Computed values

## ordered Mg0.5Zn0.5 (No. 51)
PBEsol results
computed band-gap energy: 0.0 eV
experimental value: band gap 0 eV (oP4 (AuCd type), a metal, no gap)

## HgInO (No. 67), P = 9 GPa
PBEsol results
volume: 17 Å³ per atom

## hexagonal diamond Si (P63/mmc)
LDA results
remark: doubtful: it includes the strain energy of another functional's geometry
E − E(diamond structure): 9.52 meV/atom

## α-PbO2-type TiO2, (001) in-plane biaxial strain of -1%
PET-OMAD-S (machine-learned potential) results
strain energy per atom: 2.298 meV/atom
average in-plane stress (tensile positive): -3.706 GPa

## Al2Ru (No. 139), P = 15 GPa
PET-OMat-S (machine-learned potential) results
remark: without LO-TO splitting
maximum zone-center phonon frequency (no LO-TO splitting): 479 cm-1

## WK2Cl6 (No. 225), (001) in-plane biaxial strain of +1%
PBE results
volume: 28 Å³ per atom

## ordered Ta0.5Nb0.5Bi (No. 44)
PET-OMat-S (machine-learned potential) results
remark: without LO-TO splitting
maximum zone-center phonon frequency (no LO-TO splitting): 198 cm-1

## Ga2In2SSe3, 2D sheet, under an in-plane biaxial strain of +1.5%
PBE results
effective mass of electrons: 0.19 m_0